Relaxed structures from a DFT study of the aqueous cleavage of the Si-C bond of SiF3-CH2NH2 (a cluster model of a low-k film, as made or after a plasma) by HF; 3 further explicit waters

They can include metastable forms and fragments. Learned potentials proposed many of the starting structures.

The reactants' complex (1 C, 4 F, 11 H, 1 N, 3 O and 1 Si atoms, singlet), relaxed in B3LYP-D4 in a continuum of water:
21
pbc="F F F"
N -0.627 0.413 -1.057
C -1.669 -0.639 -1.114
Si -1.721 -1.839 0.292
F -1.966 -1.156 1.706
F -0.411 -2.726 0.438
F -2.93 -2.843 0.05
F 1.757 -0.514 -0.699
O -0.546 1.759 1.417
O 3.354 1.435 -1.419
O 1.412 -0.099 1.851
H -0.732 1.025 -0.213
H 0.369 0.011 -1.004
H -1.536 -1.224 -2.039
H -2.662 -0.165 -1.176
H 1.62 -0.286 0.894
H -1.297 1.583 2.003
H -0.685 1.013 -1.888
H 3.127 2.18 -0.844
H 2.748 0.7 -1.134
H 2.234 0.244 2.231
H 0.161 1.125 1.703

The products' complex (1 C, 4 F, 11 H, 1 N, 3 O and 1 Si atoms, singlet), relaxed in B3LYP-D4 in a continuum of water:
21
pbc="F F F"
N 0.046 -0.723 -1.584
C 0.004 -2.101 -1.04
Si 1.845 0.872 1.588
F 3.318 1.695 1.637
F 1.12 2.103 2.38
F 2.47 -0.322 2.511
F 0.355 0.042 1.563
O -2.525 0.391 -1.276
O -2.144 1.13 1.33
O 1.867 0.797 -0.074
H -0.897 -0.267 -1.532
H 0.72 -0.127 -1.054
H -0.696 -2.703 -1.634
H 1.008 -2.54 -1.086
H 0.338 -0.718 -2.568
H -2.688 1.194 -1.793
H -2.464 0.696 -0.336
H -2.729 0.692 1.967
H -1.257 0.747 1.493
H 2.641 1.196 -0.498
H -0.334 -2.055 0.002

An intermediate (1 C, 4 F, 11 H, 1 N, 3 O and 1 Si atoms, singlet), relaxed in B3LYP-D4 in a continuum of water:
21
pbc="F F F"
N -1.883 -0.713 -0.761
C -0.435 -0.974 -1.004
Si 0.515 -1.742 0.439
F 1.043 -0.852 1.706
F -0.903 -2.128 1.291
F 0.941 -3.323 0.435
F 1.984 -1.385 -0.392
O 2.591 1.289 -0.597
O -1.8 1.225 1.219
O 0.446 2.599 0.528
H -2.381 -1.559 -0.464
H -2.349 -0.356 -1.604
H 0.024 -0.019 -1.291
H -0.348 -1.644 -1.873
H 2.439 0.321 -0.583
H 2.676 1.516 -1.535
H 1.212 2.112 0.133
H -1.989 0.008 0
H -1.652 0.81 2.082
H 0.824 3.112 1.258
H -0.956 1.703 1.013

An intermediate (1 C, 4 F, 11 H, 1 N, 3 O and 1 Si atoms, singlet), relaxed in B3LYP-D4 in a continuum of water:
21
pbc="F F F"
N -0.576 -0.869 1.723
C -0.183 0.56 1.913
Si 0.961 1.307 0.598
F 0.631 2.866 1.217
F 1.365 -0.262 -0.018
F 2.552 1.524 0.946
F -2.291 -1.086 -0.467
O -1.056 -0.125 -2.255
O 1.168 -1.674 -2.364
O 0.408 1.725 -0.929
H -1.076 -1.234 2.544
H -1.208 -0.99 0.902
H -1.111 1.145 1.977
H 0.314 0.641 2.892
H 0.242 -1.469 1.568
H -0.563 0.629 -1.834
H -1.754 -0.659 -1.283
H 1.381 -1.267 -1.499
H -0.334 -0.778 -2.454
H 0.079 2.634 -0.997
H 1.051 -2.619 -2.178

An intermediate (1 C, 4 F, 11 H, 1 N, 3 O and 1 Si atoms, singlet), relaxed in B3LYP-D4 in a continuum of water:
21
pbc="F F F"
N -0.568 1.389 1.174
C -0.439 0.022 1.778
Si -0.745 -1.472 0.587
F -0.738 -2.748 -0.525
F -0.135 -2.521 1.774
F -2.351 -1.736 1.021
F -1.219 -0.418 -0.71
O 1.573 1.294 -0.758
O -0.117 0.867 -2.828
O 1.165 -1.242 -0.048
H 0.181 1.557 0.475
H -1.465 1.505 0.689
H 0.565 -0.023 2.222
H -1.163 -0.028 2.603
H 2.435 1.721 -0.877
H -0.58 0.306 -2.17
H 1.125 1.28 -1.641
H -0.501 2.131 1.88
H 0.185 0.255 -3.516
H 1.36 -1.819 -0.804
H 1.433 -0.319 -0.324
